DFT results

At the hybrid DFT (HSE06) level, RbPrSe4 [C2] (remark: 4f levels left out) shows a calculated band gap of 1.6 eV.

At the hybrid DFT (HSE06) level, Cs2AgAl3Te6 [C2/c] shows a calculated band gap of 2.5 eV.

At the hybrid DFT (HSE06) level, Ag3TaSe4 [P-43m] shows a calculated band gap of 2.5 eV.

According to DFT (r2SCAN), Sc4SbSeBr4 [P-3m1] has a calculated band gap of 0.0 eV.

According to TASK, BeIn6As4Se4 [P-42m] has a calculated band gap of 1.3 eV.

At the hybrid DFT (HSE06) level, MgGa2Se2Br2 [R-3m] shows a calculated band gap of 2.5 eV.

According to hybrid DFT (HSE06), CaTaNbO4 [Pma2] has a calculated band gap of 2.0 eV.

According to r²SCAN+rVV10, In3SbSe2 [Amm2] has a calculated band gap of 0.8 eV.

At the DD-r²SCANH with spin-orbit coupling level, V2WO8 [Cm] shows a calculated band gap of 3.0 eV.

According to hybrid DFT (HSE06), Cs5RbIn2Bi2As2 [C2/m] has a calculated band gap of 0.9 eV.

At the DFT (r2SCAN) level, TlPbTa3TeO10F2 [P2_12_12_1] shows a calculated band gap of 3.8 eV.

At the hybrid DFT (HSE06) level, LiGaGe2As4 [I-42m] shows a calculated band gap of 0.5 eV.

According to hybrid DFT (HSE06), SrCd3O4 [Pm-3m] has a calculated band gap of 1.0 eV.

According to r²SCAN+U, MnTiSiO5 [C2/c] has a calculated band gap of 2.7 eV.

At the hybrid DFT (HSE06) level, MgGeSe3 [Pm] shows a calculated band gap of 1.6 eV.

According to hybrid DFT (HSE06), CdZnHf2N4 [R3m] has a calculated band gap of 1.1 eV.